DFT results

DFT-r2SCAN gives CeRu₂B₂ (Fddd, No. 70) a net spin moment of 0.00 μB/atom. DFT-r2SCAN predicts that Zr₂Mn₂C₃ (C2/m, No. 12) has a principal component of the electric field gradient at the zirconium site of 8.05 ×10²¹ V/m², an asymmetry parameter η of the Zr EFG tensor of 0.17, a magnitude of the Zr quadrupole coupling constant of 34.3 MHz, a highest-frequency Zr NQR line of 10.2 MHz, a principal component of the electric field gradient at the manganese site of -5.60 ×10²¹ V/m² and an asymmetry parameter η of the Mn EFG tensor of 0.25. DFT-r2SCAN gives TiPd3Zn2 (P4/mmm) a ρλ figure of merit along the worst transport axis of 14.2 ×10⁻¹⁶ Ω m² and a current spin polarization of 2 %. DFT-r2SCAN predicts that La3Mg2Ga (Cmmm) has a V/N of 29.8 Å³ per atom.